Computed values

1. Na₂Li₂SrP₂ (space group R3̄m, no. 166), neutral P vacancy, 49-atom supercell: v2-sregTM theoretical E_LUMO − E_HOMO 0.000 eV